{"formula": "Zr4Co3NiGe4", "sg": "No. 121", "xc": "mBEEF", "remark": "doubtful", "density of states within about 0.4 eV of the Fermi level [states/eV per atom]": 0.493, "spin polarisation near the Fermi level [%]": -1.89, "largest spin moment on one atom [μB]": 1.107}
{"formula": "MoPt3", "sg": "No. 139", "case": "V(Pt)[0] (site 2 of 2), simulation box of 36 atoms", "xc": "rMS-RPBEl", "density of states within about 0.4 eV of the Fermi level [states/eV per atom]": 0.775}
{"formula": "Ru2B3", "sg": "P63/mmc", "xc": "r²SCAN", "density of states within about 0.4 eV of the Fermi level [states/eV per atom]": 0.189}
{"formula": "TiV4W", "sg": "No. 216", "case": "Cr(W), on 1 of 4 sublattice sites", "xc": "LAK", "density of states within about 0.4 eV of the Fermi level [states/eV per atom]": 1.474}